| Compound | Space group | System | Functional | Remark | Result |
|---|---|---|---|---|---|
| MoWO6 | No. 11 | periodic 2/2 multilayer | PET-MAD-S 1.6 (machine-learned potential) | - | incompressibility 116 GPa |
| InGaSb2 | No. 156 | - | WC | doubtful: it includes the strain energy of another functional's geometry | ΔHf -0.05 eV per atom |
| NiIr | Pmmm | 3 + 3 superlattice | PBE | - | volumetric mass density 16.16 g/cm^3; mean nearest-neighbour distance 2.497 Å; a-axis lattice constant 2.674 Å; cell parameter along the b axis 3.726 Å; lattice parameter c 7.765 Å; avg. distance from Ir to its 12 NNs 2.663 Å |
| HfScN2 | No. 123 | periodic 1/1 multilayer | PBE | - | mean atomic volume 11.6 Å³/atom |
| GST-124 | - | nanosheet, double layer, interlayer rotation 180°, Te–Te eclipsed across the interface | HSE06 | doubtful: the step to a band edge, which was taken from another method's bands, may not hold here | theoretical band gap 0.00 eV |
| SnSb2Te4 | - | nanosheet, bilayer, parallel stacking, Te above subsurface Te | LDA | - | E_vac − E_VBM 4.96 eV |
| K2PtS2 | No. 71 | - | PBEsol | - | electron band mass 0.64 m_0 |
| Ag3Au3Sn2 | No. 187 | - | PBEsol | - | ΔHf -0.07 eV per atom |
| CdHgS2 | No. 26 | periodic 1/1 multilayer | PBEsol | - | mean atomic volume 25.1 Å³/atom |
| LaCeCl6 | No. 174 | - | PBEsol | - | total magnetic moment per atom 0.12 μ_B/atom |
| AlGaAsSb | Pm | 1 + 1 superlattice | PET-OMat-S (machine-learned potential) | - | polycrystalline shear modulus in the Voigt-Reuss-Hill approximation 32.02 GPa; aggregate Young's modulus Y (VRH) 80.04 GPa |
| carbon | - | nanosheet | LDA | doubtful | WF 4.48 eV |